Compound  Functional  Result
the gas-phase ligand exchange InF3 + Ga(CH3)3 → In(CH3)F2 + Ga(CH3)2F  ωB97X-D3(BJ)  first reactant's reacting In–F bond length 1.92 Å; MBO(In–F) for the reacting bond in the first reactant 0.91; Hirshfeld charge of In in the first reactant 0.99 e; second reactant's reacting Ga–C bond length 1.97 Å; Mayer bond order (MBO) of the reactive Ga–C bond in the second reactant 1.03; Hirshfeld charge of the gallium atom in the second reactant 0.52 e
formation of In(SiHClF)F2 from InF3 and SiHCl via gas-phase insertion  ωB97X-D3(BJ)  first reactant's reacting In–F bond length 1.92 Å; MBO(In–F) for the reacting bond in the first reactant 0.91; Hirshfeld charge of In in the first reactant 0.99 e